Calculated properties

r2SCAN+rVV10 predicts that Mg+Sn co-substituted rocksalt AlN (cation-site fractions: 8.33% Mg, 8.33% Sn) (no applied stress, one SQS realization with cell contents Al₄₀Mg₄Sn₄N₄₈) has a volume/cation of 17.40 Å3.

HSE06 predicts that Ca on Al's site next to Hf on Al's site in wurtzite AlN (P63mc) (charge -1, spin 1/2, about C1 symmetry, nucleus: N with 4 Al at 1.87 to 1.90 Å, 3.59 Å from the atom with the most spin) has an a_iso(¹⁴N) of 20.1 MHz, a ¹⁴N dipolar HFCC A_dip (A∥ = A_iso + 2A_dip) of 1.46 MHz, a ¹⁴N quadrupole coupling constant e²qQ/h of -0.29 MHz, an EFG asymmetry parameter η of 0.81, a spin density integrated over the atom's Voronoi cell of 0.041 electrons and a s contribution to the site's PAW-sphere spin magnetisation of 0.006 electrons.

HISS predicts that H at an interstitial site in amorphous In-Ga oxide (In:Ga = 3:1 at. ratio) (Δμ = 0 relative to ½H₂, EF = CBM, sample 6 with 180 atoms) (remark: a learned potential made the glass; the activation energy is too high, to judge by measurements) has a formation plus migration energy for long-range diffusion, from the lowest-energy site, charge state +1 of 0.38 eV.

HSE06+D3(BJ) gives interstitial O near the interface of amorphous HfO2 on monolayer WSe2 (0.2 Å into the monolayer WSe2 from interface 1, bonded to 1 Hf + 1 Se at charge 0, bonded to 3 Hf at charge -2) (remark: one site in one model; a metastable level; this method missed its lab check) a (0/-1) charge transition level above the VBM of monolayer WSe₂ of 1.15 eV, an ε(0/-1) below the CBM of monolayer WSe₂ of 0.60 eV, a defect level (0/-1) above EV of a-HfO₂ of 3.52 eV and an EC − Et (0/-1, a-HfO₂) of 2.04 eV.

r2SCAN with HSE06 band edges gives Pd_Sr in tausonite (SrTiO₃) (remark: less sure for a partly filled d or f shell; a charge may not be stable; the host's gap is unsure) a (0/-1) CTL above the VBM of 2.49 eV, a (0/-1) CTL below the CBM of 0.84 eV, a (-1/-2) CTL above the VBM of 2.73 eV and a (-1/-2) CTL below the CBM of 0.60 eV.

LAK on r2SCAN geometries predicts that GaAs (space group F-43m) doped with 6.9×10²⁰ cm⁻³ Ca occupying 3.12% of the Ga sublattice (neutral dopants in a periodic supercell, undoped r2SCAN lattice parameters, without SOC) (remark: not checked against measurements) has an unfolded spectral weight at the Fermi wave vector kF of 68 %, a Ca character of the band at the Fermi surface of 4.2 % and a wavefunction weight of the undoped band on the replaced atom at kF of 0.9 %.

HSE06 predicts that the (Ga_Si + Crᵢ) complex in c-Si (lowest formation energy configuration for each q) has a lowest eigenvalue of the elastic dipole tensor in charge state 0 (positive for lattice expansion) of 6.6 eV, an intermediate eigenvalue of the elastic dipole tensor in charge state 0 (positive for lattice expansion) of 6.6 eV and a largest principal value of the elastic dipole tensor in charge state 0 (positive for lattice expansion) of 7.5 eV.

HSE06 ΔSCF on r2SCAN+rVV10 geometries predicts that a surface Ge atom (bonded to H, Si and Ge, and to S of the adsorbate; 0.1 Å below the adsorbate-free surface's top heavy atom) beside reacted SF4 (split into F3S (on Ge) and F (on Si)) on Si₀.₅Ge₀.₅(100)(2×1) surface with one hydrogen atom bonded to each end of every dimer (θ = 0.82 nm⁻²) (remark: its lab check passed, but had no case like this; one random arrangement of the alloy; a 3p hole stands in for the 3d one; other products may be lower) has a binding energy Eb of the germanium 3d5/2 level with respect to the vacuum level of the surface without adsorbates (calibrated to one measured line) of 34.39 eV and a germanium 3d5/2 core-electron binding energy shift (ΔCEBE) from the same level in the substrate of 0.71 eV.

RPBE//r2SCAN+rVV10 predicts that the reaction Ga* + Cl* + H(Me2amd)(g) → Ga(Me2amd)* + HCl(g) (Me2amd = N,N'-dimethylacetamidinate) at a top Ga atom (originally bonded to 3 N and 2 Cl) on GaN(0001) with 0.75 ML Cl (relative to top-layer Ga) (A = 1.05 nm² per surface cell) (remark: not checked against measurements; the polar slab has an unscreened field) has a ligand uptake energy (negative = exothermic) of 1.87 eV.

PBEsol predicts that Hf migration along the fcc Cu Σ11 (113)[11̄0] symmetric tilt GB (remark: the same calculation in r2SCAN missed its lab check) has a Q along [11̄0] (formation + migration) of 1.52 eV, a Q along [332̄] (formation + migration) of 1.79 eV, an activation energy difference relative to bulk diffusion, along the easiest direction of -0.23 eV and a Qgb,min − Q_bulk + E_seg of -0.63 eV.

ωB97M-V//ωB97X-D3(BJ) predicts that the gas-phase dissociation Se(NH2)(NEt2)⁺ → Se(NH2)⁺ + NEt2 (remark: not checked against measurements; spin-contaminated; the ion is at best metastable) has an energy change on dissociation at 0 K of 3.18 eV.

r2SCAN on r2SCAN+rVV10 geometries predicts that a C atom (in C4F5; bonded to F and C, and to O of the surface) of reacted hexafluorobutadiene (split into F (on Ga) and C4F5 (on Ga and O)) on clean β-Ga₂O₃(010) surface (θ = 0.73 nm⁻²) (remark: the surface is metastable, as it has a lower form; other products may be lower; less sure, as electrons probably drifted into a level that the hole pulls down) has a C Bader charge (core-hole state, incl. hole charge) of 0.54 e and a change in adsorbate Bader electron population from the ground state to the core-hole state (overestimates electron transfer) of 1.15.

HSE06-D3(BJ)//r2SCAN+rVV10 predicts that a neutral S atom on Ge's site in H-covered Ge(110) (lateral cell area of 1.36 nm²) (remark: r2SCAN+rVV10 missed its lab check) has an E(layer 4) − E(layer 6) of 0.00 eV.

optB86b-vdW on r2SCAN geometries gives Rh_Co in CoSi₂ (Fm3̄m) (rich limits from the elemental reference phases or the onset of spontaneous vacancy formation, neglecting secondary compound phases) (remark: not checked against measurements) a Rh impurity formation energy in the Co-rich limit, referenced to bulk Rh of 0.11 eV and a Rh impurity formation energy in the Si-rich limit, referenced to bulk Rh of -1.23 eV.

r²SCAN predicts that TiB₂ (P6/mmm) (AlB₂-type phase, under pure shear stress on (101̄0) along [1̄21̄0]) has a Cauchy shear stress τ under 1.4% shear deformation of 4.28 GPa, a Cauchy shear stress τ under 3.5% shear deformation of 10.7 GPa, a Cauchy shear stress τ under 7% shear deformation of 21.1 GPa, a Cauchy shear stress τ under 10.5% shear deformation of 31.1 GPa, a Cauchy shear stress τ under 14% shear deformation of 40.4 GPa and a Cauchy shear stress τ under 17.5% shear deformation of 48.7 GPa.

HSE06 predicts that an O vacancy with 2 N in place of 2 O beside it near the interface of amorphous Al₂O₃ on amorphous InGaZn₄O₇ (a-Al₂O₃ side of interface 1, d = 0.1 Å) (remark: one site in one model; involves a charge at which two N have bonded as N2 or its anion; the defect moves or rebonds away from this site; includes a wider rearrangement of the stack; this method missed its lab check) has a defect level (+6/+5) above EV of a-InGaZn₄O₇ of 1.22 eV, a defect level (+5/+4) above EV of a-InGaZn₄O₇ of 1.41 eV and a defect level (+5/+3) above EV of a-InGaZn₄O₇ of 1.41 eV.